{"formula": "monoclinic NaAu₃S₂", "sg": "C2/m", "xc": "PBE", "ρ [g/cm^3]": 7.562, "mean distance to the closest neighbouring atom [angstrom]": 2.428, "lattice constant a [angstrom]": 17.56, "cell length b [angstrom]": 4.440, "cell parameter along the c axis [angstrom]": 8.384, "conventional unit-cell parameter β [°]": 114.3}
{"formula": "rhombohedral BaAl₂ZrO₆", "sg": "R32", "xc": "PBE", "ρ [g/cm^3]": 5.604, "mean distance to the closest neighbouring atom [angstrom]": 2.017, "lattice constant a [angstrom]": 5.402, "cell parameter along the c axis [angstrom]": 13.32, "mean Ba-site bond distance (CN = 3) [angstrom]": 2.514}
{"formula": "trigonal ordered W₀.₅Mo₀.₅Te₂", "sg": "P3̄m1", "xc": "rev-vdW-DF2", "ρ [g/cm^3]": 8.602, "mean distance to the closest neighbouring atom [angstrom]": 2.734, "lattice constant a [angstrom]": 3.535, "cell parameter along the c axis [angstrom]": 28.19, "mean Te-site bond distance (CN = 3) [angstrom]": 2.734}
{"formula": "tetragonal MgLaInO₄", "sg": "I4mm", "xc": "r2SCAN", "ρ [g/cm^3]": 6.426, "mean distance to the closest neighbouring atom [angstrom]": 2.012, "lattice constant a [angstrom]": 3.850, "cell parameter along the c axis [angstrom]": 11.92, "mean In-site bond distance (CN = 9) [angstrom]": 2.550}